Simulation summary

1. short-circuited capacitor of tetragonal P4mm PbZr0.5Ti0.5O3(001) with VN(001) electrodes, 17 cation planes thick, ending in PbO, ordered alloy, rock-salt VN strained to fit the film, abrupt single-domain model, planes counted from the interface that the polarization points away from: r²SCAN+rVV10 (remark: not checked against measurements) out-of-plane polar cation–anion displacement δ_z in cation plane 13 0.51 angstrom, out-of-plane polar cation–anion displacement δ_z in cation plane 14 0.38 angstrom, out-of-plane polar cation–anion displacement δ_z in cation plane 15 0.49 angstrom, out-of-plane polar cation–anion displacement δ_z in cation plane 16 0.41 angstrom, out-of-plane polar cation–anion displacement δ_z in cation plane 17 0.30 angstrom
2. tetragonal-phase (P4mm) BaTiO3 (001) capacitor with a SrO-ended SrRuO3(001) lower electrode and a SrO-ended SrVO3(001) upper electrode, shorted, 17 cation planes thick, ending in TiO2, cubic perovskite SrRuO3 and cubic perovskite SrVO3 strained to fit the film, abrupt single-domain model, polarized away from the top interface, planes counted from the interface that the polarization points away from: r²SCAN+rVV10 (remark: not checked against measurements) out-of-plane polar cation–anion displacement δ_z in cation plane 13 0.12 angstrom, out-of-plane polar cation–anion displacement δ_z in cation plane 14 0.10 angstrom, out-of-plane polar cation–anion displacement δ_z in cation plane 15 0.12 angstrom, out-of-plane polar cation–anion displacement δ_z in cation plane 16 0.11 angstrom, out-of-plane polar cation–anion displacement δ_z in cation plane 17 0.08 angstrom
3. a shorted capacitor of tetragonal (P4mm) KNbO3 (001) between Pt(001) electrodes, 16 cation planes thick, ending in NbO2 below and KO above, fcc Pt strained to fit the film, abrupt single-domain model, polarized toward the top interface, planes counted from the interface that the polarization points away from: r²SCAN+rVV10 (remark: not checked against measurements) out-of-plane polar cation–anion displacement δ_z in cation plane 13 0.16 angstrom, out-of-plane polar cation–anion displacement δ_z in cation plane 14 0.09 angstrom, out-of-plane polar cation–anion displacement δ_z in cation plane 15 0.18 angstrom, out-of-plane polar cation–anion displacement δ_z in cation plane 16 -0.15 angstrom